Q: What does PBEsol on HSE06 geometries give for an O vacancy with added H and F (charge +2; 0.6 Å into the amorphous InGaZnO4 from the interface; nearest its centre are F at 1.1 Å, Al at 1.8 Å and H at 2.1 Å) in a stack of amorphous Al2O3 on amorphous InGaZnO4 (remark: atoms' shifts narrowly missed their lab check; one small model of the interface; includes a wider rearrangement of the stack; an unsure alignment)?
A: The defect-induced initial-state Al 2p CLS of a single atom at 1.8 Å from the centre of the defect is 0.92 eV, the defect-induced initial-state O 1s CLS of a single atom at 2.3 Å from the centre of the defect is 0.49 eV, the defect-induced initial-state Ga 2p CLS of a single atom at 2.3 Å from the centre of the defect is 0.54 eV, the defect-induced initial-state O 1s CLS of a single atom at 2.4 Å from the centre of the defect is 0.38 eV, the defect-induced initial-state O 1s CLS of a single atom at 2.6 Å from the centre of the defect is 0.34 eV and the defect-induced O 1s core-level binding energy shift (initial-state approximation, single atom at 2.7 Å from the defect centre, lower-valued of 2 groups there) is 0.38 eV.

Task: estimate the PBEsol on HSE06 geometries result for interstitial H (charge -1; 5.2 Å into the amorphous Al2O3 from the interface at the Ga face (0001) of GaN; nearest its centre are H at 0.0 Å, Al at 1.6 Å and Al at 2.3 Å) in a stack of Al2O3 on (0001)-oriented GaN (remark: atoms' shifts narrowly missed their lab check; one small model of the interface; the glass has partly ordered; atoms move off their sites).
Answer: defect-induced initial-state Al 2p CLS of a single atom at 1.6 Å from the centre of the defect -0.78 eV, defect-induced initial-state Al 2p CLS of a single atom at 2.3 Å from the centre of the defect -0.73 eV, defect-induced initial-state O 1s CLS of a single atom at 2.4 Å from the centre of the defect -1.20 eV, initial-state ΔBE(O 1s) due to the defect (avg. of 2 atoms, 2.6 Å from defect center) -0.36 eV, initial-state ΔBE(O 1s) due to the defect (avg. of 2 atoms, 2.7 Å from defect center) -0.33 eV and defect-induced initial-state O 1s CLS of a single atom at 2.8 Å from the centre of the defect -0.37 eV

Q: What does PBEsol on HSE06 geometries give for a Ga dangling bond (backed by three N) (charge +1; 1.1 Å into the Al0.25Ga0.75N from the interface at the metal face (0001) of Al0.25Ga0.75N; nearest its centre are Ga at 0.0 Å, N at 1.9 Å and N at 1.9 Å) in a stack of Si3N4 on the polar faces of Al0.25Ga0.75N (remark: atoms' shifts narrowly missed their lab check; one small model of the interface)?
A: The defect-induced initial-state Al 2p CLS of a single atom at 2.9 Å from the centre of the defect is 0.58 eV, the defect-induced initial-state Ga 2p CLS of a single atom at 2.9 Å from the centre of the defect is 0.54 eV, the defect-induced initial-state Ga 2p CLS of a single atom at 3.1 Å from the centre of the defect is 0.43 eV, the defect-induced Ga 2p core-level binding energy shift (initial-state approximation, single atom at 3.2 Å from the defect centre, lower-valued of 2 groups there) is 0.38 eV, the defect-induced Ga 2p BE shift without final-state effects (one atom 3.2 Å from the defect center, higher signed value of the 2 site types there) is 0.45 eV and the defect-induced initial-state Al 2p CLS of a single atom at 3.2 Å from the centre of the defect is 0.37 eV.